Calculated properties

FeMn2S4 (space group Cm, No. 8) was studied in r2SCAN-L, where its density of states within about 0.4 eV of the Fermi energy equals 0.534 states/eV per atom and its max. atomic spin moment ms equals 3.684 μ_B.
Au4InSnSb2 (space group Fmmm, No. 69) was studied in HSE06 hybrid DFT, where its density of states within about 0.4 eV of the Fermi energy equals 0.376 states/eV per atom.
Within r2SCAN meta-GGA, substitutional Hf on the Zr site in Zr3Au3Cu2 (space group P-62m, No. 189) (1 in 9) is found to have a density of states within about 0.4 eV of the Fermi energy of 0.829 states/eV per atom.
Within r2SCAN meta-GGA, a neutral Sc interstitial in MgSc14Hf (space group P4/mmm) (32-atom cell) is found to have a density of states within about 0.4 eV of the Fermi energy of 1.421 states/eV per atom.